PBEsol at r²SCAN's lattice gives the Mg–Si complex (Mg<sub>Hf</sub>–Si<sub>Hf</sub>) in m-HfO<sub>2</sub> (charge state -2, C1 symmetry) a mean Si–O distance (defect Si to 4 O neighbours) of 1.681 Å.
HSE06 at r²SCAN's lattice predicts that the Si–vacancy complex (Si<sub>Y</sub>–V<sub>Y</sub>) in C-type Y<sub>2</sub>O<sub>3</sub> (charge state -2, C1 symmetry) has a mean Si–O distance (defect Si to 4 O neighbours) of 1.675 Å.
HSE06 at r²SCAN's lattice predicts that a substitutional Si impurity at the Zn site (Si<sub>Zn</sub>) in wurtzite ZnO (C3v-symmetric defect, net charge +2) has a mean Si–O distance (defect Si to 4 O neighbours) of 1.659 Å.
PBEsol at r²SCAN's lattice gives Si on Ga's site in beta-Ga2O3 (C2/m) (charge +1, at a 4-fold site of Ga, Cs symmetry) a mean Si–O distance (defect Si to 4 O neighbours) of 1.662 Å.